{"formula": "tetragonal Ba2Cr3As2O2", "sg": "I4/mmm", "xc": "r2SCAN+rVV10", "cell volume per atom [A^3/atom]": 19}
{"formula": "tetragonal Hf5Si4", "sg": "P41212", "xc": "SCAN", "cell volume per atom [A^3/atom]": 17}
{"formula": "tetragonal Ta7Mo5", "sg": "P4/mmm", "xc": "r2SCAN meta-GGA", "cell volume per atom [A^3/atom]": 17}
{"formula": "monoclinic Y6Pd2C", "sg": "C2/m", "xc": "HSE06 hybrid DFT", "cell volume per atom [A^3/atom]": 25}
{"formula": "orthorhombic Y4O4S3", "sg": "Amm2", "xc": "r2SCAN meta-GGA", "cell volume per atom [A^3/atom]": 17}
{"formula": "orthorhombic AgAl16Ti7O40", "sg": "Fmm2", "xc": "r2SCAN meta-GGA", "cell volume per atom [A^3/atom]": 10}
{"formula": "orthorhombic Ba3Pt", "sg": "Cmmm", "xc": "r2SCAN meta-GGA", "cell volume per atom [A^3/atom]": 52}
{"formula": "Dy6MoO12", "sg": "R-3", "xc": "r2SCAN meta-GGA", "cell volume per atom [A^3/atom]": 13}
{"formula": "rhombohedral In3Se4", "sg": "R-3m", "xc": "rev-vdW-DF2", "cell volume per atom [A^3/atom]": 26}
{"formula": "orthorhombic ZrCuSn", "sg": "Pnma", "xc": "r2SCAN+rVV10", "cell volume per atom [A^3/atom]": 18}
{"formula": "monoclinic ScSbS3", "sg": "P21/m", "xc": "r2SCAN+D4", "cell volume per atom [A^3/atom]": 23}
{"formula": "hexagonal Pd2SbTe", "sg": "P-6m2", "xc": "r2SCAN meta-GGA", "cell volume per atom [A^3/atom]": 21}
{"formula": "orthorhombic Fe3Rh3Si2", "sg": "Pmmm", "xc": "r2SCAN meta-GGA", "cell volume per atom [A^3/atom]": 13}
{"formula": "orthorhombic KBaNi4P4", "sg": "Cmmm", "xc": "r2SCAN meta-GGA", "cell volume per atom [A^3/atom]": 18}
{"formula": "hexagonal Er3CuAl3Si2", "sg": "P-62m", "xc": "DFT-LDA", "cell volume per atom [A^3/atom]": 18}
{"formula": "LaRh6Ge4", "sg": "P-6m2", "xc": "r2SCAN meta-GGA", "cell volume per atom [A^3/atom]": 16}
{"formula": "triclinic Ba8CdNi7F32", "sg": "P1", "xc": "r2SCAN+U", "cell volume per atom [A^3/atom]": 15}
{"formula": "monoclinic Co3Pb5Ge", "sg": "C2/m", "xc": "r2SCAN meta-GGA", "cell volume per atom [A^3/atom]": 23}
{"formula": "ZnBeTe2", "sg": "I-42d", "xc": "HSE06 hybrid DFT", "cell volume per atom [A^3/atom]": 25}
{"formula": "monoclinic Pb6Se5", "sg": "C2/m", "xc": "r2SCAN+rVV10", "cell volume per atom [A^3/atom]": 30}
{"formula": "cubic AgIn7Si4F24", "sg": "P-43m", "xc": "PBE0", "cell volume per atom [A^3/atom]": 17}
{"formula": "Na2BaTa2O7", "sg": "I4/mmm", "xc": "r2SCAN+rVV10", "cell volume per atom [A^3/atom]": 14}
{"formula": "monoclinic Ga24Si5CO48", "sg": "P2/m", "xc": "r2SCANh", "cell volume per atom [A^3/atom]": 10}
{"formula": "Y5S7", "sg": "C2/m", "xc": "r2SCAN meta-GGA", "cell volume per atom [A^3/atom]": 23}